Calculated properties

We ran LAK on B11 TiAg (-1.6% uniaxial strain along [110]) (remark: doubtful) and found that its DOS within ~0.2 eV of E_F is 0.379 states/eV per atom and its Fermi velocity averaged over the Fermi surface is 4.323 10⁵ m/s.
We ran HSEsol on Mn5Fe (Cm) (+1.6% biaxial strain in the (100) plane) and found that its DOS within ~0.2 eV of E_F is 0.822 states/eV per atom.
We ran r²SCAN on La4Au3Pb (Pmm2) and found that its DOS within ~0.2 eV of E_F is 0.918 states/eV per atom, its G_H is 15.47 GPa, its polycrystalline Young's modulus (Hill) is 42.91 GPa, its Poisson's ratio (Voigt–Reuss–Hill average) is 0.387, its speed of sound (longitudinal, polycrystalline) is 2.961 km/s and its transverse wave speed c_T in a polycrystalline solid is 1.272 km/s.
When TiPtGe (P4/nmm) (+2.25% biaxial strain in the (001) plane) is calculated with LDA, the DOS within ~0.2 eV of E_F is 0.425 states/eV per atom.
We ran optPBE-vdW on Rh5Pd2Zn (I4/mmm) and found that its DOS within ~0.2 eV of E_F is 1.450 states/eV per atom.
We ran LAK on Ba2CoAuN (P4/mmm) and found that its DOS within ~0.2 eV of E_F is 0.441 states/eV per atom.
We ran PBEsol+U on cubic Laves phase EuRh2 (-3.6% biaxial strain in the (001) plane) and found that its DOS within ~0.2 eV of E_F is 1.369 states/eV per atom, its spin polarization P close to the Fermi level is 44.17 % and its maximum atom-resolved spin moment is 6.686 Bohr magnetons.
We ran HSE on MgScPt4Si2 (Amm2) and found that its DOS within ~0.2 eV of E_F is 0.227 states/eV per atom.